With HSE, we obtain for a (100) slab of orthorhombic TaCa2N3 (space group Cmc21, orthorhombic) (terminated by Ca over N, from the bulk band edges) an electron affinity of -0.45 eV.
With r²SCAN, we obtain for a (100) slab of tetragonal Al2Tm3 (space group P42/mnm, tetragonal) (terminated by a half-occupied layer of Tm over 2 Al) a work function of 3.41 eV.
With r2SCAN+rVV10, we obtain for a (100) slab of tetragonal Tl6SCl4 (space group P4/mnc, tetragonal) (terminated by Tl (out of TlCl2) over 2 Cl (out of TlCl2) and Tl, from the bulk band edges) an ionization energy of 4.70 eV.
With r2SCAN+rVV10 with HSE06 band edges, we obtain for a Li interstitial defect in rhombohedral ScI3 (space group R-3, rhombohedral) (remark: further charges may be stable) a unpaired electrons (charge +1) of 0.00 and a unpaired electrons (charge 0) of 1.
With r2SCAN with HSE06 band edges, we obtain for O vacancy in P4ON6 (space group Pnnm) (in equilibrium with the phases into which the crystal would decompose) (remark: further charges may be stable) a formation energy with Fermi level at valence band top (charge +2) of -1.04 eV, a formation energy with Fermi level at valence band top (charge +1) of 0.62 eV, a formation energy with Fermi level at valence band top (charge 0) of 1.47 eV, a formation energy with Fermi level at valence band top (charge -1) of 5.56 eV and a formation energy with Fermi level at valence band top (charge -2) of 10.01 eV.
Calculations on a (110) slab of hollandite-type Cr4KO8 (terminated by a half-occupied layer of K over O) with r²SCAN yield a moment within spheres of topmost atoms (Cr) of 1.70 μB.
With r2SCAN+rVV10 with HSE06 band edges, we obtain for a missing Bi atom in stibnite-type Bi2S3 (4c site (0.01, 0.25, 0.17), most favorable growth conditions for this defect) a formation energy with Fermi level in mid gap of 1.11 eV.
With HSE, we obtain for a complex of As on a lattice site and Sn on a lattice site in diamond-cubic Ge (remark: shallow levels aren't counted) an only stable charge of 1 e.
Calculations on the (0001) surface of Ba3LaRu2O9 (space group P63/mmc) (ending in half a plane of La over 3 O, from the bulk band edges) with HSE yield an ionization energy of 2.47 eV.
Calculations on the (100) surface of Ni2TiO4 (space group Fd-3m) (ending in half a plane of Ni2O4 over Ti, from the bulk band edges) with r2SCAN+U yield an electron affinity of 4.10 eV.
Calculations on Ti on the Sn site in orthorhombic Sn3TiO8 (space group Immm, orthorhombic) (Wyckoff position 2b at (0, 0.5, 0.5), most favourable chemical potential limit for the defect) with r2SCAN with HSE06 band edges yield a formation energy with Fermi level in mid gap of 0.00 eV.
With r2SCAN+rVV10 with HSE06 band edges, we obtain for Zr on Tb's site in Tb2SiCl2 (space group P-3m1) (in the growth that favours it most) a formation energy with Fermi level in mid gap of 1.02 eV.